DFT results

HSEsol run on Os4SiGe3 (space group R3, #146) finished: onset of strong absorption (10 per μm) = 1.462 eV, reflectance at 589 nm = 46.94 %, refractive index at 589 nm = 5.110, extinction coefficient at 589 nm = 1.090, refractive index at 193 nm = 3.287, extinction coefficient at 193 nm = 2.353
PBEsol0 run on PbSn2Ge2STe4 (space group P1, #1) finished: onset of strong absorption (10 per μm) = 1.830 eV, reflectance at 589 nm = 54.94 %, refractive index at 589 nm = 6.320, extinction coefficient at 589 nm = 1.588, refractive index at 193 nm = 1.150, extinction coefficient at 193 nm = 1.950